Bi₂MnZr₆ [P6̄2m] | r2SCAN | ΔHf -0.3 eV per atom
Bi3ScO6 [R-3] | r2SCAN | ΔHf -1.9 eV per atom
Zr8FeRh3 [C222] | r2SCAN | ΔHf -0.4 eV per atom
KGaH4 [Pnma] | r2SCAN | ΔHf -0.3 eV per atom
CeCo9Ge4 [I4/mcm] | r2SCAN | ΔHf -0.2 eV per atom
PdK₂As₂ [Cmcm] | r2SCAN | ΔHf -0.6 eV per atom
four-layer hexagonal barium ruthenate | r2SCAN | ΔHf -2.1 eV per atom
Ni₆Ge₂B [P6̄2m] | r2SCAN | ΔHf -0.3 eV per atom